Computed values

At the r²SCAN+rVV10 level, acetic acid adsorbed on amorphous SiO2 with 2.1 OSiMe3 and 2.1 OH per nm² (coverage 0.69 per nm², intact) (remark: one small patch, and a learned potential made the glass; the surface is metastable, as it has a lower form; at best metastable, as a reacted form is lower in r2SCAN+rVV10) shows a surface deformation energy of 0.21 eV, a deformation energy of the adsorbate of 0.03 eV, an adsorbate-slab interaction energy, excluding deformation energies of -1.02 eV and an E_ads,nl (nonlocal dispersion part of the adsorption energy) of -0.30 eV.